DFT results

CdSbSe2Cl (C2/m) by SOGGA => calculated band gap E_g 1.08 eV